compound & symmetry & case & method & remark & result \\
\hline
a shorted capacitor of polar (Pca21) Hf0.5Zr0.5O2 (111) between Ru(0001) electrodes & - & 6 cation planes thick, ordered alloy, hcp Ru strained to fit the film, abrupt single-domain model, polarization counted from cubic fluorite, with Zn in place of all the outermost cations and 1 O removed for each outermost cation at its top interface, polarized away from the top interface & RPBE on r2SCAN+rVV10 geometries & the same calculation in HSE06 missed its lab check & φ$_{Bn}$ at the interface where P points from the electrode into the film 2.68 eV; Schottky barrier for electrons Φ$_{Bn}$ (P toward the contact) 1.76 eV; p-type Schottky barrier with polarisation pointing away from the interface 1.44 eV; p-type SBH (polarization into the interface) 2.35 eV \\
gas-phase abstraction Si(CH3)3(N(CH3)2) + O → Si(CH3)3(N(CH2)(CH3)) + OH & - & - & ωB97M-V//ωB97X-D3(BJ) & - & Eckart tunnelling correction κ for the highest-energy TS at 100 °C 1; Eckart tunnelling correction κ for the highest-energy TS at 200 °C 1; Eckart tunnelling correction κ for the highest-energy TS at 300 °C 1; Eckart tunnelling correction κ for the highest-energy TS at 400 °C 1 \\
4H-carborundum & - & Mg substituting for Si paired with a Si-on-C antisite defect, on the quasi-cubic site of C and the quasi-cubic site of Si, net spin 1 μB at charge +3 and 2 μB at charge +2 & DD-r2SCAN + one-dimensional multiphonon theory with HSE06 coupling & it has rearranged away from the named sites; one charge is never the lowest (negative U); one vibration describes it poorly; from an extrapolated curve; the repulsion is overstated; depends on where the coupling is taken; such values missed their lab check badly, and real capture can be far faster & hole capture cross section by direct multiphonon emission at 300 K for the defect in charge state +2 4e-24 cm² \\
polar orthorhombic ZrO$_2$ (space group Pca2_1) with 3.12% of the cations replaced by Si and 3.12% by Sn & - & at zero stress, single quasirandom Zr$_{30}$SiSnO$_{64}$ supercell without domain walls, tensor axes: 1 long axis, 3 along P (P = 0 in fluorite) & r2SCAN+rVV10 & - & clamped-ion piezoelectric constant e33 0.60 C/m2; internal-strain contribution to the piezoelectric constant e33 -2.75 C/m2; clamped-ion elastic stiffness C33 433 GPa \\
thin-film GaN(0001) capacitor (wurtzite phase, MoO$_2$-terminated SrMoO$_3$(001) electrodes, short-circuited) & - & 8 cation monolayers, cubic SrMoO$_3$ perovskite epitaxially strained to the film, atomically sharp interfaces, single domain & PBEsol with a finer k-mesh on r2SCAN+rVV10 geometries & the same calculation in r2SCAN+rVV10 missed its lab check; a band edge is near the Fermi level in r2SCAN+rVV10, so carriers may spill into the film; includes any change in the interface's bonding & change in electron Schottky barrier height on polarization reversal (P away from minus toward the electrode) 1.08 eV \\
cubic Al (aluminium) & Fm$\bar{3}$m & K diffusion via vacancies, substituting for Al, as a complex with a vacant Al site & optB86b-vdW on r2SCAN geometries & not checked against measurements & migration barrier in all three dimensions 0.79 eV; energy of the highest solute–vacancy exchange transition state above the lowest-energy solute–vacancy pair 0.79 eV; E$_b$(solute–vacancy), with E$_b$ > 0 for attraction 0.73 eV \\
reaction chd* → cyclo[CH2CHCHCHCHCH]* + H* on Ir(111) precovered with 2.5 Me-amd per nm² & - & 1.61 nm² cell, Me-amd: N,N'-dimethylacetamidinate, chd: 1,3-cyclohexadiene & harmonic transition-state theory on RPBE//rev-vdW-DF2 & any barrier to entering the layer is left out; may be too fast, as any rise to the separated fragments isn't counted & log10(s$_r$) at 300 °C, with s$_r$ the reactive sticking coefficient without blocking by the layer -22.2 \\
low-cristobalite SiO$_2$(101) (single-silanol coverage: 4.9 nm⁻²) & - & band of the bend of OH bonded to Hf and Si (one mode per cell) at the reacting site after the step O-HfCl3* + glycol → O-HfCl2(OCH2CH2OH)* + HCl (earlier: HfCl4 binds at O-H and loses Cl as HCl), cell area 1.6 nm² & r2SCAN+rVV10 & the product may have lower forms & share of the assigned vibration in the band 74 % \\
otherwise clean Ge(001)-2×1 & - & reaction SiH2Cl* → SiH2* + Cl* (decomposition of an adsorbed fragment; the group's Cl moves to a surface Ge atom that is three or more bonds from its site, and its Si atom bonds to a surface Ge atom that is two bonds from its site) at the two atoms of one dimer (Ge-SiH2Cl and Sn-Cl), 2.56 nm² cell & r2SCAN+rVV10 & not checked against measurements; the reference surface relaxed to a lower form & best-site reaction energy to the product, among the sites sampled 0.09 eV \\
lanthanum-doped HfO$_2$ in the polar Pca2_1 phase, La on 6.25% of cation sites with compensating V_O on 1.56% of O sites & - & film orientation (111), biaxial strain +2%, one Hf$_{30}$La$_2$O$_{63}$ SQS, switching path: uniform, polar ↔ spacer layer swap & r2SCAN+rVV10 & not checked against measurements; another path to the same state is lower & switching barrier E$_b$ 62.6 meV per formula unit \\
reaction Rh(acac)(cod)* → Rh(cod)* + acac* on Rh(211) precovered with 1.1 acac per nm² & - & 1.78 nm² cell, acac: acetylacetonate, cod: 1,5-cyclooctadiene & harmonic transition-state theory on optB88-vdW//rev-vdW-DF2 & the same calculation in rev-vdW-DF2 missed its lab check on clean surfaces' barriers; the barrier may be far too high, as the path may not begin at the reactant's lowest pose; may be too fast, as any rise to the separated fragments isn't counted & decadic logarithm of the forward rate coefficient in s⁻¹ at 200 °C -2.5; decadic logarithm of the forward rate coefficient in s⁻¹ at 300 °C 0.5; decadic logarithm of the forward rate coefficient in s⁻¹ at 400 °C 2.5; log10(s$_r$) at 300 °C, with s$_r$ the reactive sticking coefficient without blocking by the layer 0.0 \\
Si$_3$H$_8$ on Si-terminated CoSi$_2$(111) with 5.4 Co atoms per nm² preadsorbed & - & surface cell area 1.12 nm² & RPBE//rev-vdW-DF2 & the same calculation in rev-vdW-DF2 missed its lab check on clean surfaces; a pose with a barely broken bond is lower; an adsorbed state may be short-lived; it may split as it lands; it binds differently on the clean surface & ΔE$_{ads}$ relative to the clean surface (positive = weaker adsorption) -2.10 eV \\
wurtzite aluminium nitride & P6$_3$mc & Ga substituting for Al paired with Mg substituting for Al, charge 0, spin 1/2, about Cs symmetry, nucleus: Al with 4 N at 1.87 to 1.90 Å, 1.9 Å from the atom with the most spin, mean of 2 alike & DD-PBE0 on HSE06 geometries & - & ²⁷Al quadrupolar coupling constant 5.42 MHz; site spin magnetisation (Voronoi-cell integration) -0.004 electrons \\
WF$_6$ on a free-standing MoSe$_2$ monolayer & - & molecular adsorbate, areal density 0.66 nm⁻² & r2SCAN+rVV10 & not checked against measurements & adsorbate binding energy E$_b$ (more negative = stronger binding) -0.29 eV \\
Mo substituting for one Ti atom in the outermost layer of the Si/Ti-terminated C54-TiSi$_2$(131) surface & - & lattice constants ordered a < b < c & rev-vdW-DF2 & - & vertical position of Mo above the clean surface's outermost atoms -0.29 angstrom; off-site displacement of Mo 0.25 angstrom; distance from the molybdenum atom to its nearest silicon neighbor 2.49 angstrom; distance from the molybdenum atom to its nearest titanium neighbor 2.88 angstrom; q$_{Bader}$(Mo) 0.09 e; max. host atom displacement 0.15 angstrom \\
hexagonal Ru (elemental ruthenium) & P6$_3$/mmc & pair of substitutional Cu and S atoms on the Ru sublattice, supercell of 96 sites, pair 4.81 Å apart on sites 4.27 Å apart, no host atom adjacent to both & DFT (r2SCAN) & this method missed its lab check on indium's pairs in Cu and Ag & binding energy (positive for attraction) 0.050 eV \\
a-SiOₓ (x = 1.75, Si$_{40}$O$_{70}$ model) & - & reaction Si-Si + HCl → Si-Cl + H-Si of one molecule with one Si-Si bond, at one 2.35 Å bond picked for a low transition state, with the attacked Si bonded to 3 O and 1 Si, and the leaving Si to 3 O and 1 Si at angles of 102°, 103° and 132° to the bond, with the molecule beside it, before it reacts & r2SCAN+rVV10 & the glass is a bond-switching model & d(Si_attacked–Si_leaving) 2.35 angstrom; interatomic distance from the attacked Si center to the Cl of the reacting molecule 4.02 angstrom; distance between the Cl of the molecule and the transferred H 1.30 angstrom; interatomic distance between the departing Si and the migrating H 2.75 angstrom \\
hexagonal lanthanum sesquioxide & - & Sb substituting for La, charge -1, spin 1/2, about Cs symmetry, nucleus: O with 1 Sb at 2.16 Å and 3 La at 2.34 to 2.48 Å, 2.16 Å from the atom with the most spin, mean of 2 alike & DD-PBE0 on HSE06 geometries & this charge is never the stable one & isotropic part of the ¹⁷O hyperfine tensor -26.2 MHz; anisotropic part b of the ¹⁷O hyperfine interaction (A∥ = a$_{iso}$ + 2b) -12.6 MHz; ¹⁷O quadrupole coupling constant -2.49 MHz; site spin magnetisation (Voronoi-cell integration) 0.092 electrons \\
clean Si$_{0.75}$Ge$_{0.25}$(001)-2×1 & - & band of the wag of AsH2 bonded to Si (one mode per cell) at the reacting site after the step AsH3(g) → AsH2* + H* (at the two atoms of one dimer (bare Si and bare Si)), cell area 2.4 nm² & rev-vdW-DF2 & not checked against measurements; the product may have lower forms & IR intensity per cell with the field normal to the surface 4.2 km/mol \\
amorphous 1:2:1 indium-gallium-zinc oxide & - & Zn atom (bonded to 4 O; 3.18 Å from the defect) at an O vacancy holding one H (charge -1; as H on metal; the missing O was bonded to 1 In, 1 Ga and 1 Zn; nearest metals In at 1.6 Å, Zn at 1.9 Å, Ga at 2.1 Å, Ga at 3.1 Å and Ga at 3.3 Å) & DFT (r2SCAN) & such values missed their lab check; a learned potential made the glass; it may ionize in a larger cell; metals trap two of the electrons, and in HSE06 such forms are almost never as stable as charge +1; includes a lasting rearrangement of the glass & ⁶⁷Zn C_Q 50.9 MHz; η (EFG) 0.48 \\
amorphous 2:3:1 indium-gallium-zinc oxide & - & O atom (bonded to 3 Ga; 2.92 Å from the defect) at interstitial H (charge +1; as a hydroxyl; nearest metals Ga at 2.4 Å, Ga at 2.6 Å, In at 2.7 Å, Ga at 2.8 Å and Ga at 3.0 Å) & DFT (r2SCAN) & not checked against measurements; a learned potential made the glass; without the cell's charged background, about 0.2 eV higher per unit of positive charge; with the core hole its sign may differ & initial-state O 1s binding energy relative to the average for oxygen in the defect-free film -0.01 eV; initial-state contribution to the O 1s binding energy shift, referenced to the same atom with no defect present 0.10 eV \\
clean GaN(10$\bar{1}$0) & - & surface N atom (bonded to 3 Ga, and to Si of the adsorbate; level with the adsorbate-free surface's top heavy atom; one of 2 alike) beside reacted Si2H6 (split into H4Si2 (on N) and 2 × H (on Ga)), θ = 1.01 nm⁻² & r2SCAN ΔSCF on r2SCAN+rVV10 geometries & its lab check passed, but had no case like this; other products may be lower & N 1s core-level binding energy (CLBE, from the surface's pre-adsorption vacuum level, aligned to one measured peak) 402.44 eV; N 1s binding energy shift relative to the substrate peak 0.65 eV; initial-state component of the N 1s binding energy shift with respect to the substrate line 0.32 eV; final-state contribution to the N 1s core-level shift relative to the substrate peak 0.33 eV \\
short-circuited MoSi$_2$(110)/wurtzite Al$_{0.86}$B$_{0.14}$N(0001)/MoSi$_2$(110) capacitor & - & 8 cation planes thick, ordered alloy with zigzag chains of the rarer cation, tetragonal MoSi2 strained to fit the film, abrupt single-domain model, planes counted from the interface that the polarization points away from & r2SCAN+rVV10 & not checked against measurements; an electrode reconstructed & DOS(E$_F$) of cation plane 1 0.0021 per eV per cation; DOS(E$_F$) of cation plane 2 0.00023 per eV per cation; DOS(E$_F$) of cation plane 3 2.8e-05 per eV per cation; DOS(E$_F$) of cation plane 4 7.7e-06 per eV per cation; DOS(E$_F$) of cation plane 5 3e-05 per eV per cation; DOS(E$_F$) of cation plane 6 0.00040 per eV per cation \\
CH$_3$CH(CH$_3$)NCHCHNC(CH$_3$)CH$_3$(a) → CH$_3$C(CH$_3$)NCHCH(a) + CH$_3$CH(CH$_3$)N(a) at the Al-terminated Ni$_2$Al$_3$(10$\bar{1}$1) surface & - & - & harmonic transition-state theory on r2SCAN+rVV10//rev-vdW-DF2 & the same calculation in rev-vdW-DF2 missed its lab check on barriers & decadic logarithm of the forward rate coefficient in s⁻¹ at 200 °C 0.8; decadic logarithm of the forward rate coefficient in s⁻¹ at 300 °C 3.0; decadic logarithm of the forward rate coefficient in s⁻¹ at 400 °C 4.5; log10(k$_{rev}$/s⁻¹) at 300 °C, per site at unit coverages -3.3 \\
zinc blende gallium(III) antimonide & - & Co substituting for Ga, q = -1, 3 unpaired spins & DFT (r2SCAN) & - & Co self-force constant along the softest principal axis 8.3 eV/Å²; on-site IFC of Co (intermediate axis) 8.5 eV/Å²; largest eigenvalue of the on-site force-constant matrix of Co 8.5 eV/Å² \\
cubic BP (boron monophosphide) & F$\bar{4}$3m & (100)-oriented surface, 18.1 Å slab, cut between atomic planes 1.13 Å apart, with P outermost on one side and B on the other, reconstructed in a cell of 3.21 × 6.41 Å, on the side cut with P outermost, for the outermost P atom & DFT (r2SCAN) & may depend on the slab's thickness & net Bader charge -0.30 e; shortest phosphorus-boron distance 1.959 angstrom \\
originally adsorbate-free Ge(100) with buckled dimer rows in p(2×2) order, with 12.5 S nm⁻² added by adsorption & - & 1.28 nm² surface cell & r2SCAN+rVV10 & a rebuilt layer, which a real surface needn't reach & mean q$_{Bader}$(Ge) before modification, lifted surface Ge bonded to 4 added S atoms 0.08 e; average Bader atomic charge after the modification, for lifted surface Ge bonded to 4 of the added S 1.42 e \\
beryllium-doped ZrO$_2$ in the polar Pca2_1 phase, Be on 3.12% of cation sites with compensating V_O on 1.56% of O sites & - & lattice-matched to the polar phase's (111) plane under +2% biaxial strain, own minimum-energy orientation, cation disorder from a single Zr$_{31}$BeO$_{63}$ SQS & DFT (LDA) & not checked against measurements & total energy relative to the ferroelectric orthorhombic (Pca2_1) film -0.4 meV per formula unit \\
gaseous dichlorodimethylsilane (SiMe2Cl2) & - & C atom (bonded to 3 H and Si; one of 2 alike), in the isolated-molecule limit & all-electron r2SCAN ΔSCF on r2SCAN+rVV10 geometries & - & C 1s CLS relative to C coordinated to 4 H in an isolated CH$_4$ molecule -0.31 eV \\
freestanding (100)-oriented ZrO$_2$ thin film 6 cation layers thick, cut from the ferroelectric orthorhombic Pca2_1 phase & - & polar axis along c, 1×2 cell, no passivation, 1 Zr replaced by Be with 1 vacant O site(s) per 51 Å² cell, dopants in the middle layers & r2SCAN on r2SCAN+rVV10 geometries & not checked against measurements; the doped film is only metastable; includes a rearrangement of a face & solution energy per Be, taking up wurtzite BeO and giving off monoclinic ZrO$_2$ 2.202 eV per Be; magnitude of the dopant-induced change in the vacuum potential step across the slab 0.22 eV \\
α-aluminum(III) oxide & R$\bar{3}$c & Hg substituting for Al, charge +1, spin 1, about C3 symmetry, nucleus: O with 3 Al at 1.87 to 2.03 Å and 1 Hg at 2.17 Å, 2.17 Å from the atom with the most spin, mean of 3 alike & hybrid DFT (HSE06) & - & oxygen-17 hyperfine interaction tensor eigenvalue closest to zero 0.21 MHz; oxygen-17 hyperfine interaction tensor eigenvalue with the middle absolute value 0.35 MHz; ¹⁷O principal hyperfine coupling constant (largest in magnitude) -68.2 MHz; A$_{iso}$^core(¹⁷O) 19.0 MHz \\
diamond (carbon) & - & Sc substitutional, M$_{tot}$ = 1 μ_B at q = 0, M$_{tot}$ = 0 μ_B at q = -1 & DFT (r2SCAN) & this method missed its lab check & charge-state transition level (0/−) referenced to the VBM 1.61 eV; charge-state transition level (0/−) under the CBM 2.75 eV \\